* In3AlGa2Sb6 (space group P31m): GGA-PBEsol bulk elastic modulus 46 GPa